With GGA-PBEsol, we obtain for emplectite (BiCuS<sub>2</sub>) a theoretical band-gap energy of 0.46 eV. As measured, BiCuS2 (Pnma) has a band gap of 1.65 eV.
With GGA-PBEsol, we obtain for Pb<sub>2</sub>Cs<sub>2</sub>Cl<sub>3</sub>Br<sub>3</sub> (Pmmm, No. 47) (uniaxial strain ∥ [010]: +2.4%, transverse dimensions constant) a nearest-neighbor distance averaged over all atoms of 3.098 Å, a minimum distance from Cl to its nearest neighbors of 2.790 Å and a first-shell Cl bond distance (max.) of 2.795 Å.